{"formula": "parallel-stacked bilayer WSi2N4 (AbBcBbA BcCaCcB)", "case": "εxx = εyy = -2%, atomic planes listed from the bottom, A/B/C for anions and a/b/c for cations", "xc": "r2SCAN+rVV10", "remark": "not checked against measurements", "interlayer spacing between the facing atomic planes [Å]": 2.997, "electrostatic potential step (vacuum above minus below) [mV]": 106.3, "interlayer shear mode of rigid layers [cm-1]": 14.6, "interlayer breathing mode of rigid layers [cm-1]": 28.2, "mean electrostatic potential at the upper layer's atoms minus the lower's [mV]": 103.4, "electron transfer from the lower layer to the upper [×10¹² cm⁻²]": -2.11}
{"formula": "a bilayer of ZrSSe (Se-Zr-S from the bottom) on HfSe2 in AbC AbC stacking", "case": "sites lettered from the bottom, anions in capitals, strained to a common lattice", "xc": "r2SCAN+rVV10", "remark": "not checked against measurements", "interlayer spacing between the facing atomic planes [Å]": 3.102, "electrostatic potential step (vacuum above minus below) [mV]": 34.6, "interlayer shear mode of rigid layers [cm-1]": 16.9, "interlayer breathing mode of rigid layers [cm-1]": 31.1, "electron transfer from the lower layer to the upper [×10¹² cm⁻²]": 1.16}